DFT results

mBEEF gives a Ge_Ni center in Ni2ZrSi2 [I4/mmm, tetragonal] (1 of 10 replaced) (remark: doubtful: it includes the strain energy of another functional's geometry) a ΔE_sub of 2.1 eV.

PET-OMat-S (machine-learned potential) predicts that Si substituting for As in BaSbAs [P3m1] (1 in 9) has a ΔE_sub of 0.7 eV.

PET-OMat-S (machine-learned potential) predicts that a Ga_Al center (4-fold site) in Al2PdLa2 [C2/m, monoclinic] (1 of 12 replaced) has a ΔE_sub of -0.2 eV.

DFT (r2SCAN) gives an Au_Zn center in ZnBaGe3 [I4mm, tetragonal] (1 of 5 replaced) a ΔE_sub of -0.6 eV.

r2SCAN+SOC gives an Ag_Si center in stannite HgCu2SiTe4 [I-42m, tetragonal] (1 of 5 replaced) a ΔE_sub of 0.7 eV.

DFT (r2SCAN) gives a Ca_Co center in Co [Fm-3m, cubic] (1 of 27 replaced) a ΔE_sub of 3.0 eV.

PET-OMAD-S (machine-learned potential) predicts that Hf substituting for Ti (site 2 of 2) in Ti3VC3 [Cmcm] (1 in 12) has a ΔE_sub of 0.2 eV.

DFT (r2SCAN) predicts that a Cd_Ti center in γ-CuTi-type AgTi (1 of 16 replaced) has a ΔE_sub of 0.8 eV.

SevenNet-l3i5 (machine-learned potential) predicts that a Te_S center in Pb3SSe2 [C2/c, monoclinic] (1 of 6 replaced) has a ΔE_sub of 0.3 eV.

SevenNet-0+D3(BJ) (machine-learned potential) predicts that a Se_N center (next to 1 Al and 3 Ga) in AlGa3N2P2 [P3m1, trigonal] (1 of 8 replaced) has a ΔE_sub of -0.1 eV.

MACE-MPA-0 (machine-learned potential) gives an Al_Ni center in Ni2CoW [I4/mmm, tetragonal] (1 of 18 replaced) a ΔE_sub of 0.0 eV.

hybrid DFT (HSE06) gives a Zr_Ti center (12-fold site) in Ti2As [P31m, trigonal] (1 of 18 replaced) a ΔE_sub of 0.6 eV.

GAM gives an Ag_Ca center (4-fold site) in SnCa3F2 [Cmcm, orthorhombic] (1 of 12 replaced) (remark: doubtful: it includes the strain energy of another functional's geometry) a ΔE_sub of 2.1 eV.

MACE-MPA-0 (machine-learned potential) gives an Al_Si center (next to 10 Ni) in Ni7CoSi2Ge2 [Pm, monoclinic] (1 of 4 replaced) a ΔE_sub of 0.1 eV.

DFT (PBEsol) predicts that Co substituting for Si (site 7 of 10) in SnGeSi10 [Pmm2] (1 in 20) has a ΔE_sub of 1.4 eV.

DFT (PBEsol) predicts that W substituting for Nb in Ti2NbRuAl4 [Pmmm] (1 in 4) has a ΔE_sub of 0.7 eV.